Computed values

1. Hf$_2$CN$_4$ [P$\bar{3}$m1, No. 164]: r²SCAN lattice thermal conductivity in its best direction at 300 K by the Boltzmann equation in r2SCAN 3.79 W/(m K)